DFT results

| compound | space group | case | functional | remark | result | experiment |
|---|---|---|---|---|---|---|
| Ga6 Pt1 Sr1 | P4/mmm | - | MGGAC | - | DOS within ~0.4 eV of E_F 0.264 states/eV per atom | - |
| Rh1 Sn4 (101) surface | P4/nbm | 8.5 Å thick | HSE12 | - | DOS within ~0.2 eV of E_F 0.303 states/eV per atom | - |
| Ti6Ni2N | C2/m | - | DFT-r2SCAN | - | E_form -0.7 eV per atom | - |
| Ca1 Mg4 O6 Sr1 | C2 | - | DFT-PBEsol | - | hole eff. mass (directional harmonic avg.) 0.859 mₑ; mixing energy relative to SrCa₅O₆ and SrMg₅O₆ in the C2/m structure 37.87 meV per atom | - |
| Cs1 Pr1 S2 (112̄0) surface | R3̄m | 4.2 Å thick | DFT-HSE06 | - | largest atomic spin magnetic moment 1.908 Bohr magnetons | - |
| S1 Sc2 (101) surface | P4/nmm | 10.1 Å thick | DFT (LDA) | - | DOS within ~0.2 eV of E_F 1.052 states/eV per atom | - |
| Co8 Mo1 Nb1 W2 | P3m1 | neutral molybdenum-on-tungsten antisite defect (next to 12 Co, 1 Nb and 3 W), 36-atom simulation cell, with respect to the elemental phases | PET-OMat-S (machine-learned potential) | - | defect formation enthalpy ΔH_f 0.0 eV | - |
| arsenopyrite-type iridium pernitride | - | substitutional arsenic on the nitrogen site (site 1 of 2), site fraction 1/32 | PBE0 | - | calculated maximum bandgap in the neighbourhood of the Fermi energy 1.574 eV; calculated HOMO-LUMO energy gap ΔE_HL 1.574 eV | - |
| Al1 Cu1 Pt1 Ru1 | Pmmm | - | MACE-MPA-0 (machine-learned potential) | doubtful: the cell and its end members may not have kept one structure | mixing energy relative to Pt₂CuAl and Ru₂CuAl in the P4/mmm structure -14.91 meV per atom | - |
| Na4 O5 U1 (001) surface | I4/m | 6.9 Å thick | r²SCAN+rVV10 | - | surface energy σ 0.7 J/m² | - |
| Hf1 Sb2 Sr1 (112̄0) surface | R3̄m | 4.2 Å thick | DFT-PBEsol | - | EA 3.5 eV | - |
| Ba2SnSiS6 | C2 | - | DFT-PBEsol | - | atomic volume 26 Å3/atom | - |
| Cu1 S4 Sn2 | Fd3̄m | neutral sulfur monovacancy, 28-atom host supercell | DFT-PBEsol | - | DOS within ~0.4 eV of E_F 0.236 states/eV per atom | - |
| Al3 As4 In3 Sb2 | P2 | substitutional cadmium on the indium site (next to 2 As and 2 Sb), site fraction 1/6 | PET-MAD-S 1.6 (machine-learned potential) | - | energy of substitution 0.5 eV | - |
| Ir5 Pt1 | P4/mmm | - | PET-MAD-S 1.6 (machine-learned potential) | without LO-TO splitting | highest Γ-point phonon frequency 191 cm⁻¹ | - |
| As2 Pd7 Sc1 (100) surface | I4/mmm | 4.0 Å thick | PET-OMat-S (machine-learned potential) | - | surface energy σ 1.2 J/m² | - |
| Co2 Ge1 Mn1 | Fm3̄m | substitutional cadmium on the manganese site, with 25% cadmium | DFT-PBEsol | - | unit-cell edge length a 5.714 Å; average distance from the impurity site to the 8 nearest atoms 2.553 Å; relative change in volume per atom 3.244 % | - |
| Ge11 Si1 Sn4 | P3m1 | substitutional bismuth on the tin site (site 3 of 4), site fraction 1/12 | DFT (LDA) | - | DOS within ~0.4 eV of E_F 0.202 states/eV per atom | - |
| Rb2PdI2Br4 | I4/mmm | Te substituting for Br, 1 in 16 | DFT-r2SCAN | doubtful | energy of substitution 1.4 eV | - |
| Ir1 Rh2 Ta3 | P4/mmm | - | PET-MAD-S 1.6 (machine-learned potential) | - | atomic volume 16 Å3/atom | - |
| Ca2Ir2InSn3 | Cm | - | r²SCAN+D3(BJ)-ATM | - | E_form -0.7 eV per atom | - |
| Fe1 Mn1 Ni6 | P4/mmm | - | DFT-r2SCAN | - | DOS within ~0.4 eV of E_F 0.532 states/eV per atom; spin polarization near the Fermi level -40.62 %; isotropic shear modulus μ (Hill approximation) 107.2 GPa; aggregate Young's modulus Y (VRH) 273.1 GPa; C11 288.4 GPa; C12 159.3 GPa | - |
| Cd1 Se2 Sn1 | P4/mmm | substitutional indium on the cadmium site, site fraction 1/8 | DFT-r2SCAN | - | unit-cell edge length a 4.148 Å; c 5.861 Å; average distance from the impurity site to the 6 nearest atoms 3.049 Å; relative change in volume per atom 0.714 % | - |
| Al1 Ga1 In2 P4 | Pm | - | DFT-HSE06 | - | calculated maximum bandgap in the neighbourhood of the Fermi energy 2.072 eV; calculated HOMO-LUMO energy gap ΔE_HL 2.072 eV | Al0.25Ga0.25In0.5P (alloy, F-43m): band gap = 2.25 eV (disordered alloy, at direct-indirect crossover composition) |
| Al6 Ga4 P5 Sb5 | P1 | neutral antimony monovacancy (site 3 of 5), 40-atom simulation cell, with respect to the elemental phases | MACE-MPA-0 (machine-learned potential) | - | defect formation enthalpy ΔH_f 2.4 eV | - |
| Cd2 Pb2 Se5 Sn1 (112̄0) surface | R3̄m | 8.4 Å thick | DFT (LDA) | - | calculated band gap 0.9 eV | - |
| rock salt tin monoselenide (110) surface | - | 10.5 Å thick | MACE-MPA-0 (machine-learned potential) | - | surface energy σ 0.3 J/m² | - |
| Ag1 La1 Se1 Sr1 Te2 | Cmcm | substitutional arsenic on the selenium site, site fraction 1/6 | r²SCAN+rVV10 | doubtful | cell spin magnetic moment 0.495 Bohr magnetons; largest atomic spin magnetic moment 0.124 Bohr magnetons | - |
| Ga1 In1 N4 Sc2 | Pmmm | neutral scandium monovacancy, 32-atom host supercell | RS-DDH | doubtful: the run may have ended in a false, metastable or unconverged electronic or spin state | calculated maximum bandgap in the neighbourhood of the Fermi energy 0.826 eV; calculated HOMO-LUMO energy gap ΔE_HL 0.000 eV; cell spin magnetic moment 0.500 Bohr magnetons; largest atomic spin magnetic moment 0.154 Bohr magnetons | - |
| C3 N4 Ti7 | R3̄m | substitutional boron on the nitrogen site (site 2 of 2), with 25% boron | r²SCAN+rVV10 | - | DOS within ~0.4 eV of E_F 0.331 states/eV per atom | - |
| Pd3 Pt4 (100) surface | Immm | 6.9 Å thick | DFT (LDA) | doubtful: it includes the strain energy of another functional's geometry | surface energy σ 2.6 J/m² | - |
| La3 Pt2 Rh1 Sn3 | P31m | neutral native platinum interstitial, 27-atom host supercell | DFT-r2SCAN | - | DOS within ~0.4 eV of E_F 0.392 states/eV per atom | - |